Calculated properties

PBE0-D3(BJ) predicts that gaseous TiCl3 has a Ti-Cl distance (centre to ligand) of 2.190 Å, an intrinsic atomic orbital charge on the central Ti of 1.18 e and a Bader charge on the central Ti of 1.81 e.

RPBE ΔSCF on r2SCAN+rVV10 geometries gives a surface Co atom (bonded to 9 Co, and to C of the adsorbate; 0.1 Å above the adsorbate-free surface's top heavy atom) beside reacted MgCp2 (split into C5H5Mg (on Co) and C5H5 (on Co)) on clean (0001) surface of cobalt (adsorbate coverage of 1.19 per nm²) (remark: its lab check passed, but had no case like this; other products may be lower; about the mean of a spin-split line) a core-level Co 2p3/2 binding-energy shift (relative to the substrate's own line) of -0.11 eV.

scalar-relativistic r2SCAN predicts that an isolated pair of neutral K and Te atoms (lowest electronic state found, spin-unrestricted) has a net number of unpaired spins (1.3 Å apart) of 1, a net number of unpaired spins (1.4 Å apart) of 1, a net number of unpaired spins (1.5 Å apart) of 1, a net number of unpaired spins (1.6 Å apart) of 1, a net number of unpaired spins (1.8 Å apart) of 1 and a net number of unpaired spins (2 Å apart) of 1.

r²SCAN gives the Σ65 (810)[001] symmetric tilt grain boundary in diamond-cubic Si a radius of the largest interstitial hole, to the nearest nucleus of 2.66 Å.

HSE06 + transition-state theory with a kT/h prefactor gives an Ga3≡N• dangling bond near the Si<sub>3</sub>N<sub>4</sub>/polar Al<sub>0.25</sub>Ga<sub>0.75</sub>N interfaces (0.9 Å into the Al0.25Ga0.75N from interface 2, the N face, (000-1), of Al0.25Ga0.75N against Si3N4, total charge 0, reaction: N• + H2 → N-H + H) (remark: one path at one site in one model; the released atom ends up bonded, not free; not checked against measurements) a log10 of the zero-point-corrected reverse rate per second (at 125 °C) of -0.2 and a log10 of the zero-point-corrected reverse rate per second (at 400 °C) of 5.4.

DD-r2SCAN gives the point defect F<sub>i</sub> in m-HfO<sub>2</sub> (net magnetization 1 μB (q = 0), 0 μB (q = -1), metastable geometry for q = 0) (remark: such values missed their lab check) a relaxation energy (charge 0, from the geometry of charge -1) of 1.47 eV, a Huang Rhys factor (charge 0, from the geometry of charge -1) of 45, an effective phonon energy (charge 0, along the 0/-1 configuration coordinate) of 29 meV, a relaxation energy (charge -1, from the geometry of charge 0) of 1.72 eV, a Huang Rhys factor (charge -1, from the geometry of charge 0) of 50 and an effective phonon energy (charge -1, along the 0/-1 configuration coordinate) of 31 meV.

scalar-relativistic ωB97M-V gives a pair of neutral Cs and Tl atoms in vacuum (lowest-lying state found, classical elastic scattering, repulsive part of the interaction, vs. relative kinetic energy) (remark: not checked against measurements) a momentum-transfer cross section (at 100 eV) of 6.35 Å², a momentum-transfer cross section (at 300 eV) of 4.07 Å², a momentum-transfer cross section (at 1000 eV) of 2.37 Å² and a momentum-transfer cross section (at 3000 eV) of 1.32 Å².

r2SCAN+rVV10 gives a C atom (in C4H10AlO; bonded to H, O and 2 C) of reacted AlMe2(OiPr) (split into C4H10AlO (on Al and Ru) and CH3 (on Ru)) on bare RuAl(110) surface (adsorbate coverage of 1.00 per nm²) (remark: other products may be lower) a bond length C-H of 1.10 Å, a bond length C-O of 1.43 Å, a bond length C-C of 1.52 Å and a height above the adsorbate-free surface's top heavy atom of 3.1 Å.

ωB97X-D3(BJ) gives the reactant complex of the gas-phase reaction Al(CH3CH(CH3)O)(CH3)2 + SiF(OH)(OSiH3)2 → Al(OSiF(OSiH3)2)(CH3)2 + CH3CH(CH3)OH (singlet; second reactant: a molecular model of a silanol beside a fluoride; surface modeled: silica) a Al-O distance (bond that the reaction breaks) of 1.76 Å, a Al-O Mayer bond order (bond that the reaction breaks) of 0.90, a H-O distance (bond that the reaction breaks) of 1.01 Å, a H-O Mayer bond order (bond that the reaction breaks) of 0.81, a Al-O distance (bond that the reaction forms) of 3.18 Å and a Al-O Mayer bond order (bond that the reaction forms) of 0.04.

r2SCAN+rVV10//rev-vdW-DF2 predicts that the reaction Ni(Me-amd)* + H* → Ni* + HMe-amd* on Ni/Si-terminated NiSi(111) (HMe-amd: N,N'-dimethylacetamidine, Me-amd: N,N'-dimethylacetamidinate) (remark: the same calculation in rev-vdW-DF2 missed its lab check; the saddle is only one stage's, and another may be higher; DFT didn't follow the whole path) has an activation barrier from the separately adsorbed reactants of 1.58 eV.

LDA on r2SCAN geometries predicts that glide on (111) with slip vector 1/6[11-2] in cubic As1 In1 (F-43m) (slip between the narrowly spaced planes (glide set), 3% out-of-plane compression, p–V-type work against that constant normal stress counted) (remark: not checked against measurements) has a unstable stacking fault energy (relaxed only along the normal) of 1210 mJ/m² and a fault energy after the whole slip (relaxed only along the normal) of 46.3 mJ/m².

r²SCAN predicts that P at the Σ11 (113)[1-10] symmetric tilt grain boundary of fcc Ir (substitutional at an Ir site 1.3 Å from the GB plane, one solute per 0.86 nm²) (remark: this method missed its lab check) has a segregation energy from a substitutional site in bulk Ir (negative if bound) of -0.98 eV.

r2SCAN+rVV10 gives NO adsorbed on bare TiSi<sub>2</sub>(001), Strukturbericht type C54 (undissociated, 0.64 molecules/nm²) (remark: the thin slab distorts; the surface is metastable, as it has a lower form; at best metastable, as a reacted form is lower in r2SCAN+rVV10) a deformation energy of the surface of 0.27 eV, a deformation energy of the adsorbate of 1.85 eV, an interaction energy of the deformed adsorbate and surface of -5.90 eV, a nonlocal dispersion term of the adsorption energy of -0.15 eV, a zero-point energy change on adsorption of 0.06 eV and a highest harmonic wavenumber of the adsorbate of 907 cm-1.

rev-vdW-DF2 gives the band of the rock of CH3 bonded to N (the 3rd highest in wavenumber of 3 such; 6 modes per cell) at the reacting site after the step Ge-H* + Hf(NMe2)4 → Ge-Hf(NMe2)3* + HNMe2 on hydrogen-terminated germanium (100)-(2×1) with one hydrogen atom at each end of every dimer (simulation cell of 1.3 nm²) (remark: not checked against measurements; the product may have lower forms) an infrared intensity (per cell, field normal to the surface) of 1.5 km/mol.

scalar-relativistic MP2 predicts that an isolated pair of neutral Ar and Se atoms (lowest electronic state found, head-on collision, by centre-of-mass energy) (remark: not checked against measurements) has a distance of closest approach (at 1 eV) of 2.439 Å, a distance of closest approach (at 3 eV) of 1.904 Å, a distance of closest approach (at 10 eV) of 1.580 Å, a distance of closest approach (at 30 eV) of 1.318 Å, a distance of closest approach (at 100 eV) of 1.034 Å and a distance of closest approach (at 300 eV) of 0.765 Å.

transition-state theory on rev-vdW-DF2//r2SCAN+rVV10 gives the reaction O-H* + TiCl4 → O-TiCl3* + HCl at a full inhibitor layer of butanethiol (bound by BuSH + OH* → C4H9S* + H2O; 2.7 per nm²), less one molecule per cell, on amorphous TiO<sub>2</sub> surface with an OH density of 4.1 nm⁻² (1.46 nm² surface unit cell, gas-phase pressure of 10 Pa) (remark: not checked against measurements; a higher saddle may lie on the way; an unconfirmed saddle; one patch of a glass that a learned potential made; with estimated vibrations) a log10 of the net rate per site in s⁻¹, ignoring competing reactions (150 °C) of 3.4, a log10 of the net rate per site in s⁻¹, ignoring competing reactions (250 °C) of 4.1 and a log10 of the net rate per site in s⁻¹, ignoring competing reactions (350 °C) of 3.8.

B2GP-PLYP-D3(BJ)//ωB97X-D3(BJ) gives the BBr<sub>2</sub>⁻ + BBr<sub>2</sub> channel of DEA to gaseous B<sub>2</sub>Br<sub>4</sub> (parent molecule: diboron tetrabromide) (remark: not checked against measurements) a thermochemical threshold energy at 0 K of 2.81 eV.

PBE0-D3(BJ)/SMD//B3LYP-D4 predicts that Si-O bond breaking by HF<sub>2</sub>⁻(aq) in SiO<sub>2</sub> modeled as a Si(OH)<sub>3</sub>-OSi(OH)<sub>3</sub> cluster (no further explicit waters, etchant at 1 mol/L, associative path) (remark: this method missed its lab check; the change with temperature is unreliable; with so few waters the separated reactants lie too high, so the etchant seems too reactive) has a log10 of the Eyring rate per bond in s⁻¹ (80 °C, 1 mol/L of etchant) of 5.8.

GGA-PBEsol gives Al-doped polar orthorhombic ZrO<sub>2</sub> (Pca2₁) with Al on 6.25% of cation sites and charge-compensating vacancies on 1.56% of O sites ((001) layer strained biaxially by 0%, random alloy modelled by a single Zr<sub>30</sub>Al<sub>2</sub>O<sub>63</sub> SQS, no domain walls, long axis as 1 and polarization direction as 3, fluorite taken as the nonpolar reference) (remark: not checked against measurements) an elastic constant C44 of 60 GPa, an elastic constant C55 of 45 GPa and an elastic constant C66 of 87 GPa.

vdW-DF2 gives (2,4-dimethylpentadienyl)(ethylcyclopentadienyl)ruthenium adsorbed on bare θ-TaN(0001), ending in Ta (coverage 1.12 per nm², reacted: split into RuC10H15 (on Ta) and C4H5 (on Ta), 4 Ru-C, 1 C-H and 1 C-C bonds opened and 1 Ru-H bond formed) (remark: the same calculation in r2SCAN+rVV10 missed its lab check; the surface is metastable, as it has a lower form; other products may be lower) a reactive adsorption energy from the gas (negative if exothermic) of -4.71 eV.

a collision-limit estimate on ωB97M(2)//PBE0-D3(BJ) predicts that the gas-phase reaction NbF4(OEt) → NbF4 + OEt (remark: not checked against measurements) has a log10 of an upper bound on the high-pressure rate constant in s⁻¹ (200 °C) of -23.7, a log10 of an upper bound on the high-pressure rate constant in s⁻¹ (300 °C) of -16.1 and a log10 of an upper bound on the high-pressure rate constant in s⁻¹ (400 °C) of -10.8.

rev-vdW-DF2 predicts that CH3C(CH3)NCCH3 adsorbed on Al-terminated θ-CuAl2(001) has a shortest bond from adsorbate C to surface Al of 2.04 Å, a shortest bond from adsorbate N to surface Al of 2.01 Å, a longest C-C bond length within the adsorbate of 1.53 Å and a longest C-N bond length within the adsorbate of 1.45 Å.

ωB97M-V//ωB97X-D3(BJ) gives the gas-phase dissociation Al(SiMe3)Cl⁺ (rearranged) → AlCl⁺ + SiMe3 (remark: not checked against measurements; unsure, as CCSD(T) disagrees) a dissociation energy at 0 K of 4.60 eV.

GGA-PBEsol gives a 4-atom Mo cluster on Ru(0001) (unreacted with the surface) (remark: the same calculation in r2SCAN+rVV10 missed its lab check) an energy of the heaped or upright form less the flat-lying form of 1.08 eV.